Task: estimate the PBE result for TiV₂As (I4/mcm).
Answer: largest spin moment on one atom 0.000 μB

Q: What does PBEsol give for RuFeCoSi (F-43m)?
A: The largest spin moment on one atom is 2.806 μB, the Poisson's ratio (Hill average) is 0.320, the longitudinal speed of sound in a polycrystal is 6.623 km/s, the transverse speed of sound in a polycrystal is 3.408 km/s and the elastic Debye temperature is 501.3 K.

Task: estimate the HSE06 result for Nd2AlGaO6 (R-3) (+3% biaxial strain in the (0001) plane).
Answer: largest spin moment on one atom 2.828 μB

Task: estimate the HSE06 result for a sheet of VS2 (+1.2% biaxial strain in its plane) (remark: doubtful).
Answer: largest spin moment on one atom 1.226 μB

Task: estimate the r2SCAN result for CrF₂ (P2₁/c) (uniaxially strained by +1.5% along [100]).
Answer: largest spin moment on one atom 3.769 μB, energy relative to the unstrained cell 0.349 meV/atom and uniaxial stress, positive in tension 0.810 GPa
Measurements on unstrained CrF2 (P21/c) find an ordered moment of 3.96 μB (for Cr, 4.2 K).

Task: estimate the r2SCAN result for Li3AgCr2F12 (P-3).
Answer: largest spin moment on one atom 2.060 μB

Q: What does HSE03 give for Li₄CuCoO₄ (P2/m)?
A: The largest spin moment on one atom is 0.901 μB.

Task: estimate the PBE+U result for MnZnOS (P3m1) (uniaxially strained by -1.5% along [0001]).
Answer: largest spin moment on one atom 4.511 μB

Task: estimate the r2SCAN result for MgMnO₂ (I4₁/amd).
Answer: largest spin moment on one atom 4.500 μB

Q: What does PBE give for Sr₂NiIn₄Ga₆ (I4/mmm)?
A: The largest spin moment on one atom is 0.000 μB.

Task: estimate the PBE+U result for CaCu3Mn4O12 (Im-3).
Answer: largest spin moment on one atom 3.700 μB

Task: estimate the LDA+U result for BaFe₂NbO₆ (R3).
Answer: largest spin moment on one atom 4.043 μB

Q: What does HSEsol give for SrFe₂GeO₆ (P4/mmm) (at 2 GPa)?
A: The largest spin moment on one atom is 3.349 μB.

Q: What does PBE give for HfVO₄ (P2₁) (magnetic moments reversed on every other (010) plane)?
A: The largest spin moment on one atom is 0.712 μB and the energy relative to the ferromagnetic start is 66.13 meV per V atom.

Q: What does r2SCAN give for EuMg₂Sb₂ (P3̄m1) (at 6 GPa)?
A: The largest spin moment on one atom is 6.855 μB.

Q: What does PBE give for Co₂₁In₂B₆ (Fm3̄m)?
A: The largest spin moment on one atom is 1.750 μB.

Q: What does HSE06 give for BaFeO₃ (Pm3̄m) (+2.25% [001]/[110] shear strain)?
A: The largest spin moment on one atom is 3.524 μB.

Q: What does PBE give for Co2ZrSnH6 (Amm2) (spins ferromagnetic) (remark: doubtful)?
A: The largest spin moment on one atom is 0.385 μB.

Q: What does PBE give for a freestanding sheet of CrOCl?
A: The largest spin moment on one atom is 3.078 μB.

Q: What does PBE+U give for Gd₅Re₂B₂C₅ (Cmmm)?
A: The largest spin moment on one atom is 6.890 μB.

Q: What does mBJ give for CuSiO₃ (Ibam)?
A: The largest spin moment on one atom is 0.806 μB.

Q: What does r2SCAN give for Sr2TiMnO6 (P4/mmm) (at 12 GPa) (remark: not the ground state)?
A: The largest spin moment on one atom is 2.478 μB.

Task: estimate the PBE+U result for BaNiGaF₇ (C2/c).
Answer: largest spin moment on one atom 1.840 μB

Task: estimate the PBE0 result for ZnCr₂O₂Se₂ (Cm) (magnetic moments reversed on every other (010) plane).
Answer: largest spin moment on one atom 2.545 μB

Q: What does HSE06 give for LiLaRu₂O₆ (P4/mmm) (at 20 GPa) (remark: doubtful)?
A: The largest spin moment on one atom is 1.378 μB.

Task: estimate the LDA result for NiAs-type MnSe.
Answer: largest spin moment on one atom 4.144 μB

Q: What does LDA (VWN) give for Gd3CSb (Pm-3m) (+6.75% shear strain between [110] and [001])?
A: The largest spin moment on one atom is 6.945 μB.

Task: estimate the r2SCAN result for KLi7Mn2O6 (C2/m).
Answer: largest spin moment on one atom 4.300 μB

Task: estimate the AM05 result for Bi₂FeAlO₆ (C2/m) (at 8 GPa) (remark: doubtful).
Answer: largest spin moment on one atom 2.159 μB

Task: estimate the PBE0 result for LiFeF₄ (I4₁/amd) (remark: not the ground state).
Answer: largest spin moment on one atom 4.352 μB

Q: What does PBE+U give for Li₃EuPt₃Ni₅ (R3m)?
A: The largest spin moment on one atom is 6.690 μB.

Q: What does PBE+U give for Sr4Ni3F14 (P-62m)?
A: The largest spin moment on one atom is 1.840 μB.